Calculated properties

| formula | symmetry | case | method | result |
|---|---|---|---|---|
| Ag2BrI | C2/m | +2.4% [010]/[100] shear strain | GFN1-xTB (tight binding) | energy relative to the unstrained cell 1.064 meV/atom; shear stress 0.524 GPa |
| NbTaAsP | Imm2 | biaxially strained by +0.5% in the (100) plane | SevenNet-0 (machine-learned potential) | energy relative to the unstrained cell 0.737 meV/atom; mean in-plane stress, positive in tension 1.395 GPa |
| AlInCu2O4 | C2/m | under biaxial strain of +1% in the (001) plane, other dimensions fixed | RPBE | energy relative to the unstrained cell 2.599 meV/atom; mean in-plane stress, positive in tension 3.198 GPa |
| Cd2Y2KCsN4 | I-42m | biaxially strained by +1.6% in the (001) plane | DFT (PBEsol) | energy relative to the unstrained cell 5.218 meV/atom; mean in-plane stress, positive in tension 2.268 GPa |